First-principles data

- an SnS-type monolayer of SnS, at -1% biaxial strain, uniform polarization reversal at fixed lattice, s is the path length over all atoms: r2SCAN+rVV10 (remark: not checked against measurements) polar metal displacement u_armchair at s = 0.13 Å 0.31 Å, polar metal displacement u_armchair at s = 0.27 Å 0.21 Å, polar metal displacement u_armchair at s = 0.41 Å 0.11 Å, polar metal displacement u_armchair at s = 0.54 Å 0.04 Å, polar metal displacement u_armchair at s = 0.68 Å 0.00 Å